Simulation summary

compound, case, functional, remark, mean bond length of Cl bound to 1 cation (at the polarization's positive face) [Å], mean Bader charge of Cl bound to 1 cation (at the polarization's positive face) [e], average metal–oxygen bond distance for O bonded to 3 cations at the positively poled surface [Å], average Bader charge on O atoms bonded to 3 cations at the positively polarized surface [e], average cation–OH bond length for 2-fold coordinated OH on the positive polar surface [Å], average QTAIM charge of OH with 2 cation neighbors at the surface with positive polarization charge [e]
a free-standing (101) film of 8 cation layers cut from polar orthorhombic (Pca21) HfO2, "polar axis c, with 1 HCl taken up on each face per 36 Å² cell", r²SCAN+rVV10, not checked against measurements; it may have no barrier to the lower form; only metastable, 2.42, -0.69, 2.11, -1.30, 2.16, -0.69